First-principles data

Crystal  Symmetry  System  Theory  Electron work function [eV]
SrCuGa2Al  I-4m2  (100) surface, 8.4 Å film  PBEsol  3.8